Calculated properties

The initial uptake of MoCl5 after the inhibitor butanethiol (100 Pa; a full layer wherever it stays) on wurtzite CoO(0001) with 5.7 bridging OH per nm² (a model of cobalt's native oxide) versus amorphous SiO2 with 4.1 OH per nm² (precursor at 10 Pa) was studied in transition-state theory on optB88-vdW//r²SCAN+rVV10 (no better than guessing on published processes) (remark: r2SCAN+rVV10 missed its lab check on sticking probabilities; first steps on ideal surfaces, not a film's selectivity; one patch of a glass that a learned potential made; the limits are for a further step that takes 1 s or no time; the slab has a lower form; this approach missed its lab check on selectivity; this method nearly closes the oxide's gap; uptake on SiO2 may be too low; uptake on oxidised Co is rough), where its lower bound of log10 of the oxidized-Co-to-SiO2 uptake-rate ratio at 250 °C equals -20.3, its lower bound of log10 of the oxidized-Co-to-SiO2 uptake-rate ratio at 400 °C equals -16.3, its lower bound of log10 of the oxidized-Co-to-SiO2 uptake-rate ratio at 550 °C equals -14.1, its upper limit of the common logarithm of the ratio of the uptake rate on oxidized cobalt to that on SiO2 at 250 °C equals -18.8, its upper limit of the common logarithm of the ratio of the uptake rate on oxidized cobalt to that on SiO2 at 400 °C equals -15.2 and its upper limit of the common logarithm of the ratio of the uptake rate on oxidized cobalt to that on SiO2 at 550 °C equals -12.5.